DFT results

According to DFT-PBEsol, hexagonal Mn3Co (P63/mmc) has an atomic volume of 10 Å³/atom.
According to DD-RSH-CAM, a phosphorus substitutional on sulfur (P_S) (3-fold site) in monoclinic CoS2Cl2 (C2/m) (1/12 substitution) has a total spin magnetic moment of the cell of 1 Bohr magnetons.
At the RS-DDH level, a neutral copper antisite on the tin site (Cu_Sn) in monoclinic CuSnBiSe3 (P21/m) (cell size N_atoms = 24) shows a calculated widest DOS gap near the Fermi level E_F of 0.492 eV, a calculated gap between the highest occupied and lowest unoccupied levels of 0.238 eV, a total spin magnetic moment of the cell of 1 Bohr magnetons and a maximum local spin moment of 0.238 Bohr magnetons.
According to DFT-PBEsol, an iodine substitutional on tellurium (I_Te) (next to 3 Ge and 3 Te) in rhombohedral GeSb2Te4 (R-3m) (1/16 substitution) has a near-Fermi-level density of states (DOS, window half-width ≈ 0.4 eV) of 0.459 states/eV per atom.
According to vdW-DF-C09, VMn3Te8 (R-3m) (remark: doubtful: it includes the strain energy of another functional's geometry) has a formation energy per atom of -0.1 eV per atom.
According to hybrid DFT (HSE06), the (10-10) surface of Ta2Mn3Si (P63/mmc) (4.2 Å film) has a calculated bandgap of 0.0 eV.
According to r2SCAN+SOC, a (110)-oriented tetragonal Hf4TiZn5 surface (P4/mmm) (6.8 Å thick film) (remark: doubtful: it includes the strain energy of another functional's geometry) has a surface formation energy of 2.0 J/m².
At the PBEsol+SOC level, a (100)-oriented orthorhombic CoGe surface (Pnma) (5.4 Å thick film) shows a work function Φ of 4.8 eV.
At the DFT-PBEsol level, an arsenic substitutional on tin (As_Sn) in tetragonal HfPd9Sn2 (P4/mmm) (1/4 substitution) shows a substitutional energy of 1.4 eV.
According to hybrid DFT (HSE06), a neutral missing oxygen atom (V_O) (site 3 of 5) in triclinic Fe9O10 (P-1) (supercell size: 38 atoms, chemical potential limit: Fe-rich) (remark: not the ground state; doubtful: it includes the strain energy of another functional's geometry) has an E_form of 0.6 eV.
According to MS1, FrKScAgCl6 (F-43m) has an orientationally averaged effective hole mass (harmonic average) of 1.038 m₀.
At the PET-OMAD-S (machine-learned potential) level, cubic Ir6Al2B (Fm-3m) shows a bulk elastic modulus of 275 GPa.
According to hybrid DFT (HSE06), the (311) surface of PtIn2 (Fm-3m) (5.8 Å film) (remark: doubtful: it includes the strain energy of another functional's geometry) has a surface formation energy of 1.2 J/m².
At the DFT (r2SCAN) level, a silver substitutional on gold (Ag_Au) (14-fold site) in tetragonal Ca3ScAu4 (P4/mmm) (1/16 substitution) shows a near-Fermi-level density of states (DOS, window half-width ≈ 0.4 eV) of 0.575 states/eV per atom.
According to r2SCAN+SOC, a (110)-oriented tetragonal Hf4MoPd surface (P4/mmm) (9.4 Å thick film) (remark: doubtful: it includes the strain energy of another functional's geometry) has a surface formation energy of 1.9 J/m².
At the hybrid DFT (HSE06) level, MnPt2Zn8 (Immm) (remark: not the ground state) shows a magnetic moment per atom of 0.3 Bohr magnetons per atom.